bare TiN(100), reaction [C6H6N]* + GaMe3 → Me* + [C6H6N]GaMe2 (GaMe3 = trimethylgallium) at a full inhibitor layer of aniline (bound by aniline → C6H6N* + ½ H2; 4.5 per nm²), less one molecule per cell,, 1.78 nm² cell; rev-vdW-DF2//r²SCAN+rVV10 (remark: not checked against measurements); ETS − E(separated reactants) 0.29 eV; energy barrier with respect to the adsorbed state 0.96 eV; reaction energy with the products still adsorbed, referenced to the separated reactants 0.25 eV; ΔE, separated reactants → separated products 1.36 eV